When C3S8 [P-1] is calculated with GAM, the theoretical E<sub>gap</sub> is 1.72 eV.